First-principles data

Formula & Symmetry & Functional & Remark & Formation energy [eV/atom] \\
\hline
TiTaC & #156 & PBE & doubtful: it includes the strain energy of another functional's geometry & -0.62 \\